Cl7 Mg2 Rb3 [I4/mmm] by r2SCAN+rVV10 → energy of formation -2.31 eV per atom
Ba1 K3 Mg1 Si1 [P4/nmm] by DFT-PBEsol → density 1.74 g/cm³, states at Fermi level 0.55 per eV per atom
Br2 K1 Mn1 O1 [P4/mbm] by r2SCAN+rVV10 → hole mass in the heaviest direction 2.69 mₑ, holes' distance to the next band at their edge 0.00 eV, electrons' least distance to the next band, among the states near their edge 0.49 eV, holes' least distance to the next band, among the states near their edge 0.00 eV
ordered Rb0.5Li0.5Cl [Cmcm], gap: G0W0 by the Bethe-Salpeter equation (on r2SCAN's bands, from G0W0's gap) → theoretical photon energy of the first bright exciton (counted from G0W0's gap) 7.46 eV
Ac3 Ir1 [R-3m] by DFT-r2SCAN → energy of formation -0.42 eV per atom
Sn2TeI2 [R-3m] by r2SCAN+rVV10 → energy of formation -0.41 eV per atom
Ba1 O5 Si1 Ti1 [Cc] by DFT-r2SCAN → net moment 0.00 μB per atom
F4 Na1 Rh1 [Cmmm] by DFT-r2SCAN → volume 13.2 Å³ per atom